Computed values

r2SCAN+rVV10 predicts that BMe3 adsorbed on Si(111), with one H on each top Si atom (coverage 0.87 per nm², intact) has a closest nonbonded contact between adsorbate B and surface H of 2.28 Å.
RPBE on r2SCAN geometries gives vacancy-mediated Sb diffusion in Ti in P63/mmc (on the Ti sublattice, in a pair with one Ti vacancy) (remark: the same calculation in r2SCAN missed its lab check on differences between solutes) an activation energy of diffusion with equilibrium vacancies of 2.49 eV and an extrinsic diffusion activation energy (fixed vacancy concentration) of 0.41 eV.
PBEsol ΔSCF on HSE06 geometries gives an N atom (bonded to 4 Si at 1.84 to 1.88 Å; 1.8 Å from the defect's centre; 2.9 Å into the amorphous Si2N2O from the interface) at a Si dangling bond (backed by two N and one O) (charge +1; 3.6 Å into the amorphous Si2N2O from the interface) in a stack of Si2N2O on (001)-oriented Si (remark: atoms' shifts narrowly missed their lab check; one small model of the interface) a ΔBE (N 1s, same atom, with defect minus without) of 1.88 eV, a N 1s ΔBE, initial-state part (with defect minus without, same atom) of 2.01 eV and a N 1s chemical shift due to final-state effects, relative to the same atom in the defect-free system of -0.13 eV.
PBEsol on r2SCAN geometries predicts that vacancy-mediated Sb diffusion in Re in P63/mmc (on the Re sublattice, in a pair with one Re vacancy) (remark: not checked against measurements) has a migration barrier E_m (∥ [001]) of 2.13 eV, an upper bound on the 3D migration barrier of 2.16 eV, an E_saddle,max (solute hops) − E_min (solute–vacancy pair) of 1.00 eV and an E_b(solute–vacancy), with E_b > 0 for attraction of 0.67 eV.